DFT results

scalar-relativistic r2SCAN predicts that an isolated pair of neutral Se and Ir atoms (lowest electronic state found, head-on collision, by centre-of-mass energy) (remark: not checked against measurements) has a distance of closest approach (at 300 eV) of 0.921 Å, a distance of closest approach (at 1000 eV) of 0.682 Å and a distance of closest approach (at 3000 eV) of 0.505 Å.
scalar-relativistic MP2 predicts that the scandium–copper neutral-atom pair in isolation (lowest electronic state found, head-on collision, vs. center-of-mass energy) (remark: not checked against measurements; less sure, as one determinant describes the pair poorly) has a distance of closest approach (at 10 eV) of 1.407 Å, a distance of closest approach (at 30 eV) of 1.182 Å and a distance of closest approach (at 100 eV) of 0.930 Å.
scalar-relativistic ωB97M-V gives an isolated pair of neutral Se and Os atoms (lowest electronic state found, head-on collision, by centre-of-mass energy) (remark: not checked against measurements) a distance of closest approach (at 300 eV) of 0.916 Å, a distance of closest approach (at 1000 eV) of 0.679 Å and a distance of closest approach (at 3000 eV) of 0.503 Å.
scalar-relativistic PBE0 gives the germanium–osmium neutral-atom pair in isolation (lowest electronic state found, head-on collision, vs. center-of-mass energy) (remark: not checked against measurements) a distance of closest approach (at 300 eV) of 0.895 Å, a distance of closest approach (at 1000 eV) of 0.667 Å and a distance of closest approach (at 3000 eV) of 0.494 Å.
scalar-relativistic CCSD(T) gives an isolated pair of neutral Sr and I atoms (lowest electronic state found, head-on collision, by centre-of-mass energy) (remark: not checked against measurements) a distance of closest approach (at 1 eV) of 2.244 Å, a distance of closest approach (at 3 eV) of 2.139 Å, a distance of closest approach (at 10 eV) of 1.919 Å, a distance of closest approach (at 30 eV) of 1.628 Å, a distance of closest approach (at 100 eV) of 1.269 Å and a distance of closest approach (at 300 eV) of 0.967 Å.
scalar-relativistic PBE0 predicts that the phosphorus–rhodium neutral-atom pair in isolation (lowest electronic state found, head-on collision, vs. center-of-mass energy) (remark: not checked against measurements) has a distance of closest approach (at 1000 eV) of 0.538 Å and a distance of closest approach (at 3000 eV) of 0.3668 Å.
scalar-relativistic Hartree-Fock predicts that an isolated pair of neutral Ar and Tl atoms (lowest electronic state found, head-on collision, by centre-of-mass energy) (remark: not checked against measurements; lacks spin-orbit coupling, which matters here) has a distance of closest approach (at 1 eV) of 2.563 Å, a distance of closest approach (at 3 eV) of 2.195 Å, a distance of closest approach (at 10 eV) of 1.812 Å, a distance of closest approach (at 30 eV) of 1.484 Å and a distance of closest approach (at 100 eV) of 1.146 Å.
scalar-relativistic Hartree-Fock gives the silicon–mercury neutral-atom pair in isolation (lowest electronic state found, head-on collision, vs. center-of-mass energy) (remark: not checked against measurements) a distance of closest approach (at 1000 eV) of 0.583 Å and a distance of closest approach (at 3000 eV) of 0.4069 Å.
scalar-relativistic MP2 predicts that an isolated pair of neutral Tl atoms (lowest electronic state found, head-on collision, by centre-of-mass energy) (remark: not checked against measurements) has a distance of closest approach (at 300 eV) of 1.075 Å.
scalar-relativistic CCSD(T) predicts that the scandium–technetium neutral-atom pair in isolation (lowest electronic state found, head-on collision, vs. center-of-mass energy) (remark: not checked against measurements; less sure, as one determinant describes the pair poorly) has a distance of closest approach (at 1 eV) of 1.629 Å.
scalar-relativistic LDA predicts that the calcium–tin neutral-atom pair in isolation (lowest electronic state found, head-on collision, vs. center-of-mass energy) (remark: not checked against measurements) has a distance of closest approach (at 1000 eV) of 0.601 Å and a distance of closest approach (at 3000 eV) of 0.4097 Å.
scalar-relativistic ωB97M-V gives the chlorine–rubidium neutral-atom pair in isolation (lowest electronic state found, head-on collision, vs. center-of-mass energy) (remark: not checked against measurements) a distance of closest approach (at 1 eV) of 1.946 Å, a distance of closest approach (at 3 eV) of 1.862 Å, a distance of closest approach (at 10 eV) of 1.669 Å, a distance of closest approach (at 30 eV) of 1.387 Å, a distance of closest approach (at 100 eV) of 1.065 Å and a distance of closest approach (at 300 eV) of 0.789 Å.